DFT results

Formula, Symmetry, System, Functional, Remark, Result
(100)-oriented CdPb4Te5 surface, C2/m, 7.7 Å thick film, HSE, -, electron affinity (EA) 3.98 eV
NbO10V3, P1, -, HSE, doubtful: it relaxed to a cell whose proportions differ from the given one's by over 8%, formation energy from the elements -2.46 eV atom⁻¹
(11-20)-oriented Mg2SeTe surface, P3m1, 8.8 Å thick film, HSE, -, avg. NN distance rNN 2.581 Å; separation of the film's two opposite outermost atomic planes 7.360 Å; shortest interatomic distance 2.489 Å
NiAs-type TiSe, P63/mmc, "(11-20) surface, 6.7 Å film", GGA-PBEsol, -, density of states within about 0.2 eV of the Fermi energy 0.756 states/eV per atom
(010)-oriented AlB2GaP4 surface, Cm, 3.5 Å thick film, BEEF-vdW, doubtful: it includes the strain energy of another functional's geometry, surface energy σ 0.70 J m⁻²
AlInTe3, R3m, "Sn replacing Al (SnAl), site fraction 1/7", mBEEF, doubtful: it includes the strain energy of another functional's geometry, substitution energy E_sub -0.27 eV
Ba2YAuO6, Fm-3m, "neutral O vacancy, 40-atom cell", DD-RSH-CAM, -, theoretical largest Eg near the Fermi energy 3.585 eV; theoretical energy gap between occupied and unoccupied states 3.585 eV
CdMg2Se5Zn2, Imm2, "Sb replacing Se (SbSe) (next to 3 Mg and 1 Zn), x_Sb = 2.86%", HSE, -, theoretical energy gap between occupied and unoccupied states 1.190 eV; total spin magnetic moment of the cell 1 μB; maximum atom-resolved spin moment 0.454 μB
Pt3Rh2V3, Pm, -, BEEF-vdW, -, density of states within about 0.4 eV of the Fermi energy 1.038 states/eV per atom
(001)-oriented MgO8Ti4 surface, F-43m, 4.2 Å thick film, r²SCAN, -, avg. NN distance rNN 1.890 Å; separation of the film's two opposite outermost atomic planes 2.129 Å; shortest interatomic distance 1.861 Å
NbRuP, Pnma, -, DFT-LDA, -, density of states within about 0.4 eV of the Fermi energy 0.440 states/eV per atom
(010)-oriented BaGe2Ru2 surface, Fddd, 13.1 Å thick film, r2SCAN+SOC, doubtful: it includes the strain energy of another functional's geometry, surface energy σ 1.57 J m⁻²